Calculated properties

Sn3ZnRh2Ca2 [Cm]; r2SCAN meta-GGA; Fermi-level density of states g(E_F) in the presence of SOC: 0.43 per eV per atom
HfCo2Si2 [I4/mmm]; r2SCAN meta-GGA; Fermi-level density of states g(E_F) in the presence of SOC: 0.40 per eV per atom; spin-orbit-corrected cohesive energy E_coh: 5.60 eV/atom
MnSnSe3 [P21/m]; r²SCAN+rVV10; Fermi-level density of states g(E_F) in the presence of SOC: 0.35 per eV per atom
Sn5Fe2La4 [P-1]; r2SCAN meta-GGA; Fermi-level density of states g(E_F) in the presence of SOC: 0.42 per eV per atom
GaPtNb2 [P4/mmm]; r2SCAN meta-GGA; Fermi-level density of states g(E_F) in the presence of SOC: 0.69 per eV per atom
Mg2Hf2Ti [I4/mmm]; r2SCAN meta-GGA; Fermi-level density of states g(E_F) in the presence of SOC: 0.61 per eV per atom; spin-orbit-corrected cohesive energy E_coh: 4.00 eV/atom
PtHfSi [Pnma]; r2SCAN meta-GGA; Fermi-level density of states g(E_F) in the presence of SOC: 0.07 per eV per atom; spin-orbit-corrected cohesive energy E_coh: 6.43 eV/atom
SnPd2Si [P21/m]; r2SCAN meta-GGA; Fermi-level density of states g(E_F) in the presence of SOC: 0.30 per eV per atom
FrInBi2 [C2/c]; r²SCAN+rVV10; Fermi-level density of states g(E_F) in the presence of SOC: 0.19 per eV per atom
Al4AuSrGe2 [R-3m]; r2SCAN meta-GGA; Fermi-level density of states g(E_F) in the presence of SOC: 0.17 per eV per atom
Sn2GaAgSr [I-4m2]; r2SCAN meta-GGA; Fermi-level density of states g(E_F) in the presence of SOC: 0.24 per eV per atom
TaRh2 [C2/m]; r2SCAN meta-GGA; Fermi-level density of states g(E_F) in the presence of SOC: 0.64 per eV per atom; spin-orbit-corrected cohesive energy E_coh: 6.62 eV/atom